AuIn<sub>2</sub> (No. 225)
functional: r2SCAN, harmonic
root-mean-square displacement of Au along one axis at 298 K by r2SCAN: 0.113 Å